{"formula": "Ge–H oxidation in Ge(SiH3)2(OH)–H (SiGe model cluster) by HO2⁻(aq)", "case": "reactants plus 3 explicit H2O, etchant conc. 1 M, multistep oxidative route", "xc": "PBE0-D3(BJ)/SMD//B3LYP-D4", "remark": "this method missed its lab check", "Gibbs free energy of the reactant complex relative to the separated reactants at 25 °C [kJ/mol]": 19.6, "Gibbs energy of the addition intermediate at 25 °C measured from the isolated reactants [kJ/mol]": 20.1, "ΔG(TS2) vs. separated reactants (H–O forming, Ge–H and O–O breaking, 25 °C) [kJ/mol]": 106.7, "relative free energy of the product complex (PC) at 25 °C, with the sum of the isolated reactants set to zero [kJ/mol]": -358.0}
{"formula": "reaction in which peracetic acid oxidizes the Ge–Si bond of the SiGe model cluster Ge(SiH3)2F–SiH3 in water", "case": "reactants plus 3 explicit H2O, etchant conc. 1 M, multistep oxidative route", "xc": "r2SCAN-D4/SMD//B3LYP-D4", "remark": "this method missed its lab check", "Gibbs free energy of the reactant complex relative to the separated reactants at 25 °C [kJ/mol]": 22.9, "ΔG‡(TS1) vs. separated reactants (Si–O formation + H transfer, 25 °C) [kJ/mol]": 62.1, "Gibbs energy of the uncleaved intermediate referenced to infinitely separated reactants at 25 °C [kJ/mol]": 57.0, "Gibbs energy of the second transition state relative to the separated reactants (Ge-O forms, Ge-Si breaks, O-O breaks and H transfer, 25 °C) [kJ/mol]": 46.4, "relative free energy of the product complex (PC) at 25 °C, with the sum of the isolated reactants set to zero [kJ/mol]": -414.1}
{"formula": "hydrolytic cleavage of the zirconium–oxygen bond of the ZrO2 model compound Zr(OH)3-OZr(OH)3 by H3O⁺ in aqueous acid", "case": "hydrolysis in 1 M etchant with 3 extra explicit solvent waters", "xc": "r2SCAN-D4/SMD//B3LYP-D4", "remark": "this method missed its lab check; includes the metal's uptake of water; the metal may hold too few waters; forms with a further bridge, which can be much lower, were left out", "Gibbs free energy of the reactant complex relative to the separated reactants at 25 °C [kJ/mol]": -75.9, "relative Gibbs free energy of the Zr–O cleavage TS at 25 °C (separated reactants = 0) [kJ/mol]": -26.0, "relative free energy of the product complex (PC) at 25 °C, with the sum of the isolated reactants set to zero [kJ/mol]": -64.2}
{"formula": "hydrolytic cleavage of the gallium–phosphorus bond of the GaP model compound Ga(OH)2(H2O)-PH2 by H3O⁺ in aqueous acid", "case": "hydrolysis in 1 M etchant with 3 extra explicit solvent waters", "xc": "LC-ωPBE-D3(BJ)/SMD//B3LYP-D4", "remark": "this method missed its lab check; includes the metal's uptake of water; the metal may hold too few waters", "Gibbs free energy of the reactant complex relative to the separated reactants at 25 °C [kJ/mol]": -10.0, "relative Gibbs free energy of transition state 1 (H transfer, 25 °C, separated reactants = 0) [kJ/mol]": 41.1, "Gibbs free energy of the intermediate (bond intact, no new ligand other than water on the metal) relative to the separated reactants at 25 °C [kJ/mol]": -5.1, "relative free energy of the product complex (PC) at 25 °C, with the sum of the isolated reactants set to zero [kJ/mol]": -12.2}
{"formula": "aqueous hydrolysis of the Si-N bond of Si(NH2)3-N(SiH3)2 (Si3N4 cluster model) assisted by F⁻", "case": "associative pathway, 3 additional explicit waters, etchant concentration 1 mol/L", "xc": "ωB97M-V/C-PCM//B3LYP-D4", "remark": "this method missed its lab check", "Gibbs free energy of the reactant complex relative to the separated reactants at 25 °C [kJ/mol]": 34.3, "first transition-state Gibbs energy referenced to infinitely separated reactants (silicon–oxygen bond formation and 2 hydrogen transfers, 25 °C) [kJ/mol]": 97.9, "Gibbs energy of the addition intermediate at 25 °C measured from the isolated reactants [kJ/mol]": 10.3, "ΔG‡ of TS2 (Si–N scission with 2 H transfers, 25 °C) measured from the separated reactants [kJ/mol]": 103.6, "relative free energy of the product complex (PC) at 25 °C, with the sum of the isolated reactants set to zero [kJ/mol]": -2.8}
{"formula": "cleavage of the Si–N bond of the silicon nitride cluster model Si(OH)3-NHSiH3 by H2SO4 in aqueous solution", "case": "3 extra explicit H2O, [preassociated etchant] = 1 M, associative mechanism", "xc": "LC-ωPBE-D3(BJ)/SMD//B3LYP-D4", "remark": "this method missed its lab check", "Gibbs free energy of the reactant complex relative to the separated reactants at 25 °C [kJ/mol]": 6.1, "ΔG of TS1 for Si-O bond formation at 25 °C with respect to the separate reactants [kJ/mol]": 29.6, "Gibbs energy of the addition intermediate at 25 °C measured from the isolated reactants [kJ/mol]": -0.2, "ΔG of TS2 vs. separated reactants (Si–N cleavage, 25 °C) [kJ/mol]": 23.7, "relative free energy of the product complex (PC) at 25 °C, with the sum of the isolated reactants set to zero [kJ/mol]": -41.8}
{"formula": "acid hydrolysis of the Si–O bond in the low-k organosilicate cluster model Si(CH3)2(OH)-OSi(OH)3 by aqueous H3O⁺", "case": "associative pathway, 3 additional explicit waters, etchant concentration 1 mol/L", "xc": "LC-ωPBE-D3(BJ)/SMD//B3LYP-D4", "remark": "this method missed its lab check; probably too high, as the hydronium must stay beside the bond", "Gibbs free energy of the reactant complex relative to the separated reactants at 25 °C [kJ/mol]": 23.7, "Gibbs energy of the addition intermediate at 25 °C measured from the isolated reactants [kJ/mol]": 90.4, "ΔG of TS2 vs. separated reactants (Si–O cleavage, 25 °C) [kJ/mol]": 102.9, "relative free energy of the product complex (PC) at 25 °C, with the sum of the isolated reactants set to zero [kJ/mol]": 56.4}
{"formula": "aqueous etch step in which OH⁻ breaks the Si-N bond of Si(OH)2-NH in silicon nitride modeled as the ring cluster Si(OH)2NH(SiH2NH)3", "case": "associative pathway, 3 additional explicit waters, etchant concentration 1 mol/L", "xc": "ωB97M-V/C-PCM//B3LYP-D4", "remark": "this method missed its lab check", "Gibbs free energy of the reactant complex relative to the separated reactants at 25 °C [kJ/mol]": -8.8, "ΔG‡(TS1) vs. separated reactants (Si–O formation + H transfer, 25 °C) [kJ/mol]": 44.9, "G(first intermediate, adduct) − G(separated reactants) at 25 °C [kJ/mol]": -0.8, "Gibbs free energy change from the separated reactants to the second intermediate, an adduct, at 25 °C [kJ/mol]": 58.5, "relative free energy of the product complex (PC) at 25 °C, with the sum of the isolated reactants set to zero [kJ/mol]": -33.8}
{"formula": "cleavage of the Si–N bond of the silicon nitride cluster model SiF3-N(SiH3)2 by H2SO4 in aqueous solution", "case": "3 extra explicit H2O, [preassociated etchant] = 1 M, associative mechanism", "xc": "r2SCAN-D4/SMD//B3LYP-D4", "remark": "this method missed its lab check", "Gibbs free energy of the reactant complex relative to the separated reactants at 25 °C [kJ/mol]": 32.7, "G(first intermediate, adduct) − G(separated reactants) at 25 °C [kJ/mol]": 35.3, "ΔG‡(TS2, H transfer) measured from the separated reactants at 25 °C [kJ/mol]": 41.6, "Gibbs free energy change from the separated reactants to the second intermediate, an adduct, at 25 °C [kJ/mol]": 35.4, "Int3 adduct free energy vs. free reactants (25 °C) [kJ/mol]": 22.7, "Gibbs energy of the fourth transition state relative to the separated reactants (Si-O forms and H transfer, 25 °C) [kJ/mol]": 45.0}
{"formula": "Si–Ge bond cleavage in Si(SiH3)2(OH)-GeH3 (a cluster model of SiGe) by HF2⁻ in aqueous solution", "case": "associative pathway, 3 additional explicit waters, etchant concentration 1 mol/L", "xc": "LC-ωPBE-D3(BJ)/SMD//B3LYP-D4", "remark": "this method missed its lab check", "Gibbs free energy of the reactant complex relative to the separated reactants at 25 °C [kJ/mol]": 24.2, "first transition-state Gibbs energy referenced to infinitely separated reactants (silicon–fluorine bond formation and 2 hydrogen transfers, 25 °C) [kJ/mol]": 59.1, "G(first intermediate, adduct) − G(separated reactants) at 25 °C [kJ/mol]": 43.9, "relative Gibbs energy ΔG of INT2 (bond cleaved, incoming group bound to the central atom, 25 °C, separated reactants as zero) [kJ/mol]": 67.4, "relative free energy of the product complex (PC) at 25 °C, with the sum of the isolated reactants set to zero [kJ/mol]": -59.2}
{"formula": "In-N bond breaking by HCl(aq) in InN modeled as an In(OH)2(H2O)-NH2 cluster", "case": "with 3 extra waters treated explicitly, 1 mol L⁻¹ preassembled etchant, metal first coordinates the incoming group", "xc": "LC-ωPBE-D3(BJ)/SMD//B3LYP-D4", "remark": "this method missed its lab check; includes the metal's uptake of water; the metal may hold too few waters", "Gibbs free energy of the reactant complex relative to the separated reactants at 25 °C [kJ/mol]": -45.0, "ΔG of TS1 for In-Cl bond formation at 25 °C with respect to the separate reactants [kJ/mol]": -33.3, "ΔG(INT) relative to isolated reactants (bond unbroken, new metal-bound group other than H₂O, T = 25 °C) [kJ/mol]": -68.6, "ΔG of TS2 vs. separated reactants (In–N cleavage, 25 °C) [kJ/mol]": -20.1, "relative free energy of the product complex (PC) at 25 °C, with the sum of the isolated reactants set to zero [kJ/mol]": -50.9}
{"formula": "SiGeSn cluster model Si(SiH3)(SnH3)(OH)-H undergoing Si-H oxidation by H2O2 in water", "case": "microsolvated by 3 additional waters, 1 mol/L etchant, concerted oxidation", "xc": "ωB97M-V/SMD//B3LYP-D4", "remark": "this method missed its lab check", "Gibbs free energy of the reactant complex relative to the separated reactants at 25 °C [kJ/mol]": 21.1, "relative free energy of the product complex (PC) at 25 °C, with the sum of the isolated reactants set to zero [kJ/mol]": -420.9}
{"formula": "aqueous cleavage of the Si-O bond of Si(OSi(OH)3)F2-OSi(OH)3 (a cluster model of SiO2) by HF with H3O⁺", "case": "3 extra explicit H2O, [preassociated etchant] = 1 M, associative mechanism", "xc": "ωB97M-V/SMD//B3LYP-D4", "remark": "this method missed its lab check", "Gibbs free energy of the reactant complex relative to the separated reactants at 25 °C [kJ/mol]": 18.5, "ΔG‡(TS1) vs. separated reactants (Si–F formation + H transfer, 25 °C) [kJ/mol]": 46.8, "G(first intermediate, adduct) − G(separated reactants) at 25 °C [kJ/mol]": 23.5, "Gibbs free energy change from the separated reactants to the second intermediate, an adduct, at 25 °C [kJ/mol]": 37.6, "relative free energy of the product complex (PC) at 25 °C, with the sum of the isolated reactants set to zero [kJ/mol]": 21.8}
{"formula": "cleavage of the Si–Br bond in SiH(SiH3)2–Br (a cluster model of halogen-etched silicon) by HF in aqueous solution", "case": "adduct-free direct pathway, 1 M etchant, 3 added explicit waters", "xc": "LC-ωPBE-D3(BJ)/SMD//B3LYP-D4", "remark": "this method missed its lab check", "Gibbs free energy of the reactant complex relative to the separated reactants at 25 °C [kJ/mol]": 31.5, "relative free energy of the product complex (PC) at 25 °C, with the sum of the isolated reactants set to zero [kJ/mol]": -12.2}
{"formula": "the aqueous cleavage of the Ga-N bond of GaCl2(H2O)-NH2 (a cluster model of GaN) by acid hydrolysis with H3O⁺", "case": "3 further explicit waters, etchant at 1 mol/L, hydrolysis", "xc": "ωB97M-V/C-PCM//B3LYP-D4", "remark": "this method missed its lab check; includes the metal's uptake of water; the metal may hold too few waters", "Gibbs free energy of the reactant complex relative to the separated reactants at 25 °C [kJ/mol]": 12.4, "Gibbs energy of the transition state relative to the separated reactants (Ga-N breaks and H transfer, 25 °C) [kJ/mol]": 54.7, "relative free energy of the product complex (PC) at 25 °C, with the sum of the isolated reactants set to zero [kJ/mol]": -0.7}
{"formula": "aqueous cleavage of the Sn-O bond of Sn(OH)3-OSn(OH)2CH3 (a cluster model of a tin-oxo resist) by water", "case": "3 extra explicit H2O, pure water, hydrolysis reaction", "xc": "r2SCAN-D4/SMD//B3LYP-D4", "remark": "this method missed its lab check; includes the metal's uptake of water; the metal may hold too few waters; forms with a further bridge, which can be much lower, were left out", "Gibbs free energy of the reactant complex relative to the separated reactants at 25 °C [kJ/mol]": -61.5, "relative Gibbs free energy of the Sn–O cleavage TS at 25 °C (separated reactants = 0) [kJ/mol]": -21.6, "relative free energy of the product complex (PC) at 25 °C, with the sum of the isolated reactants set to zero [kJ/mol]": -26.3}
{"formula": "Si–Cl bond cleavage by F⁻ in Si(SiH3)3–Cl (a cluster model of halogen-etched silicon) in aqueous solution", "case": "1 further explicit water, etchant at 1 mol/L, associative path", "xc": "DLPNO-CCSD(T)/CBS//B3LYP-D4 plus ωB97M-V/SMD solvation", "remark": "this method missed its lab check; with so few waters the separated reactants lie too high, so the etchant seems too reactive", "Gibbs free energy of the reactant complex relative to the separated reactants at 25 °C [kJ/mol]": 24.9, "Gibbs energy of the addition intermediate at 25 °C measured from the isolated reactants [kJ/mol]": -63.0, "relative free energy of the product complex (PC) at 25 °C, with the sum of the isolated reactants set to zero [kJ/mol]": -69.0}
{"formula": "Ga-P bond breaking by HF(aq) in GaP modeled as a Ga(OH)2(H2O)-PH2 cluster", "case": "6 additional explicit water molecules, 1 M etchant, pathway in which the metal first binds the incoming group", "xc": "PBE0-D3(BJ)/SMD//B3LYP-D4", "remark": "this method missed its lab check; includes the metal's uptake of water; the metal may hold too few waters", "Gibbs free energy of the reactant complex relative to the separated reactants at 25 °C [kJ/mol]": -25.9, "ΔG of TS1 for Ga-F bond formation at 25 °C with respect to the separate reactants [kJ/mol]": 8.9, "relative Gibbs energy of intermediate 1 (bond intact, new group other than H2O on the metal center, 25 °C, separated reactants = 0) [kJ/mol]": -34.5, "relative Gibbs energy of TS2 (2 H transfers, 25 °C, separated reactants = 0) [kJ/mol]": 27.5, "ΔG of the second intermediate vs. separated reactants (bond intact, new ligand other than H2O on the metal, 25 °C) [kJ/mol]": -9.2, "relative free energy of the product complex (PC) at 25 °C, with the sum of the isolated reactants set to zero [kJ/mol]": -27.4}
{"formula": "NH3-promoted aqueous-phase hydrolysis of the Si-O linkage in the Si(OH)3-OSi(OH)3 cluster representing SiO2", "case": "associative pathway, 3 additional explicit waters, etchant concentration 1 mol/L", "xc": "LC-ωPBE-D3(BJ)/SMD//B3LYP-D4", "remark": "this method missed its lab check", "Gibbs free energy of the reactant complex relative to the separated reactants at 25 °C [kJ/mol]": -1.2, "ΔG‡(TS1) vs. separated reactants (Si–O formation + H transfer, 25 °C) [kJ/mol]": 48.2, "Gibbs energy of the addition intermediate at 25 °C measured from the isolated reactants [kJ/mol]": 36.1, "ΔG of TS2 vs. separated reactants (Si–O cleavage, 25 °C) [kJ/mol]": 55.6, "relative free energy of the product complex (PC) at 25 °C, with the sum of the isolated reactants set to zero [kJ/mol]": 17.0}
{"formula": "the aqueous cleavage of the Ge-Si bond of GeH2(SiH3)-SiH3 (a cluster model of SiGe) by water (helped by H3PO4)", "case": "3 further explicit waters, etchant at 1 mol/L, direct path with no adduct", "xc": "PBE0-D3(BJ)/SMD//B3LYP-D4", "remark": "this method missed its lab check", "Gibbs free energy of the reactant complex relative to the separated reactants at 25 °C [kJ/mol]": 30.1, "ΔG(separated reactants → TS, 25 °C) for concerted Ge–O formation, Ge–Si cleavage and H transfer [kJ/mol]": 201.9, "relative free energy of the product complex (PC) at 25 °C, with the sum of the isolated reactants set to zero [kJ/mol]": 42.0}
{"formula": "Hf–O bond cleavage by H3PO4 in the hafnium silicate cluster model HfF3-OSi(OH)3 in aqueous solution", "case": "3 additional explicit water molecules, 1 M etchant, pathway in which the metal first binds the incoming group", "xc": "PBE0-D3(BJ)/SMD//B3LYP-D4", "remark": "this method missed its lab check; includes the metal's uptake of water; the metal may hold too few waters; forms with a further bridge, which can be much lower, were left out", "Gibbs free energy of the reactant complex relative to the separated reactants at 25 °C [kJ/mol]": -72.4, "relative Gibbs energy of intermediate 1 (bond intact, new group other than H2O on the metal center, 25 °C, separated reactants = 0) [kJ/mol]": -37.5, "ΔG of the second intermediate vs. separated reactants (bond intact, new ligand other than H2O on the metal, 25 °C) [kJ/mol]": -92.9, "ΔG(TS3, H transfer) vs. separated reactants at 25 °C [kJ/mol]": -76.3, "G_rel of intermediate 3 (bond intact, new non-H2O ligand on metal, zero at separated reactants, 25 °C) [kJ/mol]": -79.9, "relative free energy of the product complex (PC) at 25 °C, with the sum of the isolated reactants set to zero [kJ/mol]": -89.3}
{"formula": "the aqueous cleavage of the In-O bond of In(OH)2(H2O)-OIn(OH)2(H2O) (a cluster model of In2O3) by HF with H3O⁺", "case": "3 further explicit waters, etchant at 1 mol/L, its parts already together, a path on which the metal first binds the new group", "xc": "LC-ωPBE-D3(BJ)/SMD//B3LYP-D4", "remark": "this method missed its lab check; includes the metal's uptake of water; the metal may hold too few waters; forms with a further bridge, which can be much lower, were left out", "Gibbs free energy of the reactant complex relative to the separated reactants at 25 °C [kJ/mol]": -127.6, "ΔG of TS1 for In-F bond formation at 25 °C with respect to the separate reactants [kJ/mol]": -83.5, "ΔG(INT) relative to isolated reactants (bond unbroken, new metal-bound group other than H₂O, T = 25 °C) [kJ/mol]": -125.1, "ΔG(separated reactants → TS2) for In–O bond cleavage with transfer of hydrogen at 25 °C [kJ/mol]": -65.5, "relative free energy of the product complex (PC) at 25 °C, with the sum of the isolated reactants set to zero [kJ/mol]": -82.6}
{"formula": "Al–O bond rupture by aqueous H3PO4 attack on aluminum silicate modeled as the [Al(OH)3–OSi(OH)3]⁻ cluster", "case": "3 additional explicit water molecules, 1 M etchant, pathway in which the metal first binds the incoming group", "xc": "ωB97M-V/C-PCM//B3LYP-D4", "remark": "this method missed its lab check; includes the metal's uptake of water; the metal may hold too few waters; forms with a further bridge, which can be much lower, were left out", "Gibbs free energy of the reactant complex relative to the separated reactants at 25 °C [kJ/mol]": -13.6, "ΔG of TS1 for Al-O bond formation at 25 °C with respect to the separate reactants [kJ/mol]": 5.3, "relative Gibbs energy of intermediate 1 (bond intact, new group other than H2O on the metal center, 25 °C, separated reactants = 0) [kJ/mol]": -62.9, "relative Gibbs energy of TS2 (2 H transfers, 25 °C, separated reactants = 0) [kJ/mol]": -3.9, "ΔG of the second intermediate vs. separated reactants (bond intact, new ligand other than H2O on the metal, 25 °C) [kJ/mol]": -18.1, "ΔG(separated reactants → Al-O cleavage TS3) at 25 °C [kJ/mol]": -4.8}
{"formula": "oxidation of the Si–H bond in Si(OH)F2-H by H2O2 in aqueous solution", "case": "reactants plus 3 explicit H2O, etchant conc. 1 M, multistep oxidative route", "xc": "r2SCAN-D4/SMD//B3LYP-D4", "remark": "this method missed its lab check", "Gibbs free energy of the reactant complex relative to the separated reactants at 25 °C [kJ/mol]": 14.4, "Gibbs energy of the addition intermediate at 25 °C measured from the isolated reactants [kJ/mol]": 27.7, "TS2 free energy relative to the sum of the isolated reactants (H-O forms as Si-H and O-O break with H transfer, T = 25 °C) [kJ/mol]": 48.5, "relative free energy of the product complex (PC) at 25 °C, with the sum of the isolated reactants set to zero [kJ/mol]": -442.9}